DFT results

| crystal | symmetry | case | functional | result |
|---|---|---|---|---|
| Ti2Se | P63/mmc | using the Ti2Te cell parameters | r²SCAN | lowest zone-center optical phonon frequency (negative if imaginary) 84.02 cm^-1 |
| Ga2CO | R-3m | - | BEEF-vdW | formation energy per atom -0.3 eV atom⁻¹ |
| Cu2CdGeSeTe3 | Cm | +1.5% biaxial strain in the (001) plane, other dimensions held | HSE | calculated Eg^dir 0.636 eV; strain energy 4.216 meV atom⁻¹; average in-plane stress (σxx + σyy)/2 (tensile > 0) 1.585 GPa |
| Zn2NbTi | P4/mmm | - | HSE12 | Debye temperature (elastic) 423.5 K |
| AlGaInP3 | Cm | - | r²SCAN | lowest zone-center optical phonon frequency (negative if imaginary) 85.57 cm^-1; average κL at room temperature 33.32 W/m·K; directionally averaged lattice thermal conductivity at room temperature without isotope scattering 33.62 W/m·K |
| La2PTe | R-3m | using the La2AsTe cell parameters | GGA-PBEsol | resistivity–mean free path product in the basal plane 20.05 10⁻¹⁶ Ω m²; ρλ product along [001] 33.44 10⁻¹⁶ Ω m² |
| LiBS2 | I-42d | - | rMS-RPBEl | mean atomic volume 15 Å3/atom |
| Zn3NbMg2 | P4/mmm | - | HSE | formation energy per atom 0.0 eV atom⁻¹ |